cubic LuNiSb(110) with a cubic C(110) overlayer
functional: r²SCAN+rVV10
shortest nearest-neighbour distance across the interface: 2.07 Å

cubic GaP(100) with a hexagonal Ru(10-10) overlayer
functional: r²SCAN+rVV10
shortest nearest-neighbour distance across the interface: 2.28 Å
interface dipole barrier: -0.624 eV

cubic Sr3BiN(100) with a cubic Rh(100) overlayer, lattice match 2
functional: r²SCAN+rVV10
shortest nearest-neighbour distance across the interface: 2.08 Å
interface dipole barrier: 3.41 eV

orthorhombic CaTiO3(100) with a hexagonal Ta2GaC(0001) overlayer
functional: r²SCAN+rVV10
shortest nearest-neighbour distance across the interface: 1.97 Å
interface dipole barrier: 1.28 eV

P42/mnm IrO2(110) on R-3m GeSb2Te4(0001)
functional: r²SCAN+rVV10
shortest nearest-neighbour distance across the interface: 2.04 Å
interface dipole barrier: 1.41 eV

Fm-3m TiN(100) on I41/amd Mg2NF(001)
functional: r²SCAN+rVV10
shortest nearest-neighbour distance across the interface: 2.09 Å
interface dipole barrier: 1.24 eV

cubic Li2O(111) with a hexagonal LaCu2(0001) overlayer
functional: r²SCAN+rVV10
shortest nearest-neighbour distance across the interface: 2.10 Å
interface dipole barrier: 2.19 eV

Cmcm CrB(111) on Pmc21 AlGaN2(010) [wurtzite (10-10)]
functional: r²SCAN+rVV10
shortest nearest-neighbour distance across the interface: 1.58 Å
interface dipole barrier: 0.846 eV

orthorhombic BiGaO3(001) with a tetragonal TaRu(111) overlayer
functional: r²SCAN+rVV10
shortest nearest-neighbour distance across the interface: 1.91 Å
interface dipole barrier: -0.392 eV

tetragonal CuInTe2(110) with an orthorhombic NiGe(001) overlayer
functional: r²SCAN+rVV10
shortest nearest-neighbour distance across the interface: 2.43 Å
interface dipole barrier: 0.0272 eV

Pmmn Cu3Sn(001) on R-3m TlSbTe2(01-12)
functional: r²SCAN+rVV10
shortest nearest-neighbour distance across the interface: 2.60 Å
interface dipole barrier: 0.0110 eV

hexagonal Na3As(10-10) with a cubic Th(110) overlayer, lattice match 2
functional: r²SCAN+rVV10
shortest nearest-neighbour distance across the interface: 3.10 Å
interface dipole barrier: 1.19 eV